Computed values

According to r2SCAN, the 121Sb Mössbauer spectrum of hexagonal AgBe4SbO7 (P63mc) has a Sb Mössbauer shift δ (w.r.t. InSb) of 8.77 mm/s, a signed quadrupole coupling constant (QCC) of Sb of 0.11 mm/s, a principal component of the electric field gradient at the antimony site of -0.24 ×10²¹ V/m² and an electric field gradient asymmetry η at the antimony nucleus of 0.00.
At the r2SCAN level, the 121Sb Mössbauer spectrum of trigonal AcSnSbO6 (P-31c) shows a Sb Mössbauer shift δ (w.r.t. InSb) of 8.05 mm/s, a signed quadrupole coupling constant (QCC) of Sb of -1.09 mm/s, a principal component of the electric field gradient at the antimony site of 2.49 ×10²¹ V/m² and an electric field gradient asymmetry η at the antimony nucleus of 0.00.
At the r²SCAN+rVV10 level, the 121Sb Mössbauer spectrum of rhombohedral yttrium zirconium antimonide (YZrSb2) (R-3m) shows a Sb Mössbauer shift δ (w.r.t. InSb) of 1.57 mm/s, a signed quadrupole coupling constant (QCC) of Sb of 0.42 mm/s, a principal component of the electric field gradient at the antimony site of -0.96 ×10²¹ V/m² and an electric field gradient asymmetry η at the antimony nucleus of 0.00.
At the r²SCAN+rVV10 level, the 121Sb Mössbauer spectrum of ilmenite-type TlSbO3 (R-3) shows a Sb Mössbauer shift δ (w.r.t. InSb) of 7.75 mm/s, a signed quadrupole coupling constant (QCC) of Sb of -1.82 mm/s, a principal component of the electric field gradient at the antimony site of 4.16 ×10²¹ V/m² and an electric field gradient asymmetry η at the antimony nucleus of 0.00.
According to r2SCAN, the 121Sb Mössbauer spectrum of trigonal CoPtSbO6 (P-31c) has a Sb Mössbauer shift δ (w.r.t. InSb) of 6.67 mm/s, a signed quadrupole coupling constant (QCC) of Sb of -3.32 mm/s, a principal component of the electric field gradient at the antimony site of 7.57 ×10²¹ V/m² and an electric field gradient asymmetry η at the antimony nucleus of 0.00.
At the r2SCAN level, the 121Sb Mössbauer spectrum of monoclinic zirconium antimonide (Zr5Sb) (C2/m) shows a Sb Mössbauer shift δ (w.r.t. InSb) of 2.31 mm/s, a signed quadrupole coupling constant (QCC) of Sb of 2.22 mm/s, a principal component of the electric field gradient at the antimony site of -5.07 ×10²¹ V/m² and an electric field gradient asymmetry η at the antimony nucleus of 0.33.
According to r²SCAN+rVV10, the 121Sb Mössbauer spectrum of monoclinic CeSbOS2 (P21/m) has a Sb Mössbauer shift δ (w.r.t. InSb) of -4.78 mm/s, a signed quadrupole coupling constant (QCC) of Sb of 10.13 mm/s, a principal component of the electric field gradient at the antimony site of -23.1 ×10²¹ V/m² and an electric field gradient asymmetry η at the antimony nucleus of 0.37.
According to r2SCAN, the 121Sb Mössbauer spectrum of rhombohedral lanthanum platinum antimonide (LaPt5Sb) (R-3) has a Sb Mössbauer shift δ (w.r.t. InSb) of 0.81 mm/s, a signed quadrupole coupling constant (QCC) of Sb of 11.18 mm/s, a principal component of the electric field gradient at the antimony site of -25.5 ×10²¹ V/m² and an electric field gradient asymmetry η at the antimony nucleus of 0.00.
According to r²SCAN+rVV10, the 121Sb Mössbauer spectrum of tetragonal lanthanum bismuth antimonide (La4BiSb2) (I-42d) has a Sb Mössbauer shift δ (w.r.t. InSb) of 1.27 mm/s, a signed quadrupole coupling constant (QCC) of Sb of -3.16 mm/s, a principal component of the electric field gradient at the antimony site of 7.22 ×10²¹ V/m² and an electric field gradient asymmetry η at the antimony nucleus of 0.25.
According to r²SCAN+rVV10, the 121Sb Mössbauer spectrum of tetragonal Ga2SbTe4 (P4/nnc) has a Sb Mössbauer shift δ (w.r.t. InSb) of -5.90 mm/s, a signed quadrupole coupling constant (QCC) of Sb of 9.45 mm/s, a principal component of the electric field gradient at the antimony site of -21.5 ×10²¹ V/m² and an electric field gradient asymmetry η at the antimony nucleus of 0.00.
According to r2SCAN, the 121Sb Mössbauer spectrum of orthorhombic palladium antimonide (Pd5Sb) (Cmmm) has a Sb Mössbauer shift δ (w.r.t. InSb) of 1.19 mm/s, a signed quadrupole coupling constant (QCC) of Sb of 1.71 mm/s, a principal component of the electric field gradient at the antimony site of -3.90 ×10²¹ V/m² and an electric field gradient asymmetry η at the antimony nucleus of 0.91.
At the r2SCAN level, the 121Sb Mössbauer spectrum of hexagonal scandium nickel antimonide (ScNi2Sb) (P63/mmc) shows a Sb Mössbauer shift δ (w.r.t. InSb) of 2.83 mm/s, a signed quadrupole coupling constant (QCC) of Sb of -5.34 mm/s, a principal component of the electric field gradient at the antimony site of 12.2 ×10²¹ V/m² and an electric field gradient asymmetry η at the antimony nucleus of 0.00.
At the r2SCAN level, the 121Sb Mössbauer spectrum of LaCu2SnSb (P4/nmm) shows a Sb Mössbauer shift δ (w.r.t. InSb) of 2.15 mm/s, a signed quadrupole coupling constant (QCC) of Sb of -1.74 mm/s, a principal component of the electric field gradient at the antimony site of 3.96 ×10²¹ V/m² and an electric field gradient asymmetry η at the antimony nucleus of 0.00.
At the r2SCAN level, the 121Sb Mössbauer spectrum of ScTiSb (I4/mmm) shows a Sb Mössbauer shift δ (w.r.t. InSb) of 2.17 mm/s, a signed quadrupole coupling constant (QCC) of Sb of -0.51 mm/s, a principal component of the electric field gradient at the antimony site of 1.16 ×10²¹ V/m² and an electric field gradient asymmetry η at the antimony nucleus of 0.89.
At the r2SCAN level, the 121Sb Mössbauer spectrum of tetragonal palladium platinum antimonide (Pd4Pt4Sb) (I4/mmm) shows a Sb Mössbauer shift δ (w.r.t. InSb) of 1.84 mm/s, a signed quadrupole coupling constant (QCC) of Sb of -0.99 mm/s, a principal component of the electric field gradient at the antimony site of 2.26 ×10²¹ V/m² and an electric field gradient asymmetry η at the antimony nucleus of 0.00.
According to r²SCAN+rVV10, the 121Sb Mössbauer spectrum of monoclinic NiSbSe4 (P2/m) has a Sb Mössbauer shift δ (w.r.t. InSb) of -0.94 mm/s, a signed quadrupole coupling constant (QCC) of Sb of 1.56 mm/s, a principal component of the electric field gradient at the antimony site of -3.57 ×10²¹ V/m² and an electric field gradient asymmetry η at the antimony nucleus of 0.84.